DFT results

- Zr4C3N (No. 221): DFT (PBEsol) average DOS within approximately ±0.2 eV of the Fermi level 0.198 states/eV per atom, Voigt–Reuss–Hill shear modulus 183.0 GPa, Young's modulus (Voigt–Reuss–Hill average) 439.8 GPa, elastic modulus C11 524.7 GPa, elastic modulus C12 105.8 GPa, elastic modulus C44 167.3 GPa